crystal & system & method & remark & result \\
\hline
interstitial-type H defect near the boundary of non-crystalline HfO$_{2}$ on non-crystalline Al$_{2}$O$_{3}$ & 2.3 Å into the amorphous HfO2 from interface 2, bonded to 1 O at charge +1, bonded to 2 Hf at charge -1 & TASK & one site in one model; a metastable level in HSE06; the H stays a proton, with its electrons on the stack's own atoms; the same calculation in HSE06 missed its lab check & (+1/0) charge transition level above the a-HfO$_{2}$ VBM 4.57 eV \\
O dangling bond with a single Hf back neighbor near the interface of an amorphous HfO$_{2}$ film on monolayer WS$_{2}$ & 2.0 Å into the amorphous HfO2 from interface 1 & HSE06+D3(BJ) & one site in one model; a metastable level; this method missed its lab check & (0/-1) charge transition level above the a-HfO$_{2}$ VBM 1.68 eV; conduction band minimum of amorphous HfO$_{2}$ minus the (0/-1) charge transition level 3.88 eV \\